{"compound": "monoclinic NaHg₂InS₄ (sodium mercury indium sulfide)", "space_group": "Cm, no. 8", "method": "AM05", "volume [Å³ per atom]": 26.5}
{"compound": "monoclinic C₆N₆O₃", "space_group": "P2₁, no. 4", "method": "r2SCAN+D3(BJ)", "volume [Å³ per atom]": 12.9}